crystal, system, method, remark, energy relative to AbbA BccB stacking [meV per unit cell], interlayer spacing between the facing atomic planes [Å], electrostatic potential step (vacuum above minus below) [mV]
parallel bilayer of InSe with its upper layer shifted 5/12 of the cell's long diagonal from AbbA AbbA stacking, "at +4% biaxial strain, sites lettered from the bottom, anions in capitals, AbbA BccB is at 1/3", r²SCAN+rVV10, not checked against measurements, 14.65, 3.115, 18.4